{"compound": "monoclinic hafnia", "space_group": "P2₁/c", "system": "selenium dopant on an oxygen site, charge -1, spin 1/2, on the O site with 3 Hf at a mean 2.08 Å, about C1 symmetry, nucleus: Hf with 7 O at 2.05 to 2.27 Å, 3.09 Å from the atom with the most spin", "method": "DD-PBE0 on HSE06 geometries", "remark": "hardly checked against measurements for such a metal; the orbital term is left out, and may be large; the isotropic part lacks core polarization", "isotropic ¹⁷⁷Hf hyperfine coupling a [MHz]": -20.9, "axial ¹⁷⁷Hf hyperfine coupling b (A∥ = a + 2b) [MHz]": 6.12}